First-principles data

Crystal	Symmetry	System	Theory	Result
cubic Ru₃Ge₇	Im3̄m	-	r2SCAN	formation energy -0.16 eV/atom
zinc blende gallium bismide	-	hydrogen interstitial	r²SCAN+rVV10	binding energy of one added H atom -1.10 eV; volume that one added H atom takes up -4.1 Å³; change of the cell's net moment with one H atom added 0.00 μB